| Compound | System | Functional | Bond length O-O (at the defect) [Å] |
|---|---|---|---|
| alpha-quartz SiO2 | Si-site As neighboring a native O interstitial, defect charge +1, C1 point symmetry | PBEsol at r2SCAN's lattice | 1.466 |
| α-Al2O3 | Al-site Ga neighboring a native O interstitial, defect charge 0, C1 point symmetry | RPBE at r2SCAN's lattice | 1.472 |